Calculated properties

rhombohedral ordered Cd0.5Zn0.5Te in R3m, rhombohedral; DFT-r2SCAN; computed E_g (direct) 1.206 eV
orthorhombic AuIn in Imma, orthorhombic; DFT-PBEsol; cell parameter a 2.887 Å; unit-cell edge length b 5.028 Å; cell length c 11.21 Å; calculated density 12.72 g cm⁻³; average nearest-neighbor distance 2.887 Å
cubic NaH in Fm-3m, cubic; DFT-PBEsol; m_e* 0.46 mₑ
Pt2NiAg2Cu7 in Pmm2, -1% biaxial strain in the (001) plane; DFT (LDA); cell parameter a 3.610 Å; unit-cell edge length b 3.649 Å; cell length c 11.22 Å; calculated density 12.46 g cm⁻³; average nearest-neighbor distance 2.555 Å; minimum distance from Pt to its nearest neighbors 2.552 Å